Calculated properties

| formula | system | theory | longest ruthenium-carbon bond length in the adsorbate [Å] | largest C-C bond length inside the adsorbate [Å] |
|---|---|---|---|---|
| Ru(C6H6)(chd) adsorbed on Al-terminated RuAl(100) precovered with 4.3 C2H5 per nm² | 1.61 nm² cell, chd: 1,3-cyclohexadiene | rev-vdW-DF2 | 2.26 | 1.54 |